Computed values

Co3PtCu5 (Fmm2) | PBEsol+DMFT | largest persistent d-electron local moment in the paramagnet: 1.440 μB | largest instantaneous d-electron local moment: 1.790 μB | mass enhancement m*/m: 4.967
AgRhF₅ (C2/c, #15), neutral vacancy on the fluorine sublattice (V_F) (site 2 of 3), periodic cell with 28 atoms | PBEsol+DMFT | largest persistent d-electron local moment in the paramagnet: 0.037 μB | largest instantaneous d-electron local moment: 0.885 μB
CoMn (Pm3̄m, #221) | PBEsol+DMFT | largest persistent d-electron local moment in the paramagnet: 3.245 μB | largest instantaneous d-electron local moment: 3.475 μB
Ta6Nb (C2/m), (100) surface, 5.1 Å film | PBEsol+DMFT | largest persistent d-electron local moment in the paramagnet: 0.064 μB | largest instantaneous d-electron local moment: 1.704 μB | mass enhancement m*/m: 1.005
MoVPt₂Se₈ (P2, #3) | PBEsol+DMFT | largest persistent d-electron local moment in the paramagnet: 1.032 μB | largest instantaneous d-electron local moment: 2.058 μB | mass enhancement m*/m: 2.016
MgNi4P2 (P42/mnm) | PBEsol+DMFT | largest persistent d-electron local moment in the paramagnet: 0.058 μB | largest instantaneous d-electron local moment: 0.987 μB
MgTa₃Fe₈ (P3m1, #156), neutral vacancy on the tantalum sublattice (V_Ta) (next to 12 Fe, 1 Mg and 3 Ta), periodic cell with 36 atoms | PBEsol+DMFT | largest persistent d-electron local moment in the paramagnet: 0.868 μB | largest instantaneous d-electron local moment: 1.946 μB
Ca₆FeN₅ (P6₃/mcm, #193), neutral nitrogen interstitial (Nᵢ), periodic cell with 24 atoms | PBEsol+DMFT | largest persistent d-electron local moment in the paramagnet: 2.552 μB | largest instantaneous d-electron local moment: 2.821 μB